According to HSE06 ΔSCF on r²SCAN+rVV10 geometries, a surface O atom (bonded to H and Si, and to Al of the adsorbate; donating an H bond to O; 0.5 Å below the adsorbate-free surface's top heavy atom) beside the adsorbed product of the step O-H* + AlCl3 → O-AlCl2* + HCl on amorphous SiO2 with 4.1 OH groups/nm² (0.69 nm⁻² coverage) (remark: its lab check passed, but had no case like this; one small patch, and a learned potential made the glass; the surface is metastable, as it has a lower form; the product may have lower forms) has an O 1s core ionization energy (relative to the vacuum level of the surface with no adsorbate, calibrated using one experimental peak) of 539.60 eV and an O 1s chemical shift referenced to the substrate's own O 1s line of 1.43 eV.